{"compound": "am-InGaZnO4", "system": "O atom (bonded to 3 In; 3.77 Å from the defect) at interstitial H (charge +1; as a hydroxyl; nearest metals In at 2.4 Å, Zn at 2.5 Å, Zn at 2.6 Å, In at 2.6 Å and Ga at 2.7 Å)", "method": "HSE06 on r2SCAN geometries", "remark": "such values missed their lab check; a learned potential made the glass; the sign means little, as η is near 1", "oxygen-17 quadrupolar coupling C_Q [MHz]": 4.84}